First-principles data

## Ta2PtSe4S2 [C2/m]
r2SCAN+rVV10 results
CIE L*: 64
a* (CIELAB colour): 2
b* coordinate in CIELAB colour space: -1
C* (CIELAB color): 2

## rhombohedral Eu$_3$GdAl$_8$ [R3m]
DFT (r2SCAN) results
Eu 5d partial density of states at the Fermi level per eV per Eu atom: 0.53
Eu 4f partial density of states at the Fermi level per eV per Eu atom: 0.72
Gd 5d partial density of states at the Fermi level per eV per Gd atom: 0.62
Gd 4f partial density of states at the Fermi level per eV per Gd atom: 0.033
Al 3p partial density of states at the Fermi level per eV per Al atom: 0.25

## triclinic C$_{17}$H$_{16}$N$_4$O$_2$ [P$\bar{1}$]
hybrid DFT (HSE06) results
theoretical direct band gap: 5.08 eV
theoretical electronic band gap E$_g$ with SOC included: 4.88 eV

## monoclinic C$_{16}$H$_{18}$ [P2$_1$/c]
r2SCAN+rVV10 results
theoretical band gap E$_g$: 4.33 eV